Calculated properties

ScAlN<sub>2</sub> (space group Cm), in the InAlN<sub>2</sub> lattice by DFT (PBEsol) => mean distance to the closest neighbouring atom 1.970 Å, avg. NN distance at the Sc site (4 neighbors) 2.107 Å
HfZr<sub>2</sub>TiO<sub>8</sub> (space group Pm), shear strain of +1.2% between the [010] and [100] directions by DFT (PBE) => mean distance to the closest neighbouring atom 2.055 Å, shortest center-to-vertex distance in the Ti coordination polyhedron 1.945 Å
Mn<sub>2</sub>CoNi (space group Pmmm), +2.25% equibiaxial strain in (100), other strain components zero by DFT (PBE) => mean distance to the closest neighbouring atom 2.510 Å, shortest center-to-vertex distance in the Ni coordination polyhedron 2.509 Å, longest Ni bond length in the first coordination shell 2.582 Å
YTe (space group P-6m2), +2.25% equibiaxial strain in (0001), other strain components zero by DFT (PBE) => mean distance to the closest neighbouring atom 3.153 Å, shortest center-to-vertex distance in the Y coordination polyhedron 3.153 Å, longest Y bond length in the first coordination shell 3.153 Å
HfTaSe<sub>4</sub>, sheet, ε<sub>yy</sub> = +2%, other strain components zero, y in-plane and ⊥ shortest lattice vector by DFT (PBE) => mean distance to the closest neighbouring atom 2.638 Å, vertical distance between the top and bottom atoms 3.225 Å, shortest center-to-vertex distance in the Ta coordination polyhedron 2.630 Å, longest Ta bond length in the first coordination shell 2.631 Å
InGaN<sub>2</sub> (space group P3m1), +2% equibiaxial strain in (10-10), other strain components zero by DFT (PBEsol) => mean distance to the closest neighbouring atom 2.017 Å, shortest center-to-vertex distance in the N coordination polyhedron 1.951 Å, longest N bond length in the first coordination shell 2.209 Å
LaRu<sub>2</sub>Ge<sub>2</sub> (space group I4/mmm), in the LaMn<sub>2</sub>Ge<sub>2</sub> lattice by DFT (PBEsol) => mean distance to the closest neighbouring atom 2.557 Å, avg. NN distance at the Ru site (4 neighbors) 2.410 Å
GdInPb (space group P6<sub>3</sub>/mmc), in the GdAgPb lattice by DFT (PBE) => mean distance to the closest neighbouring atom 3.023 Å, avg. NN distance at the In site (3 neighbors) 2.846 Å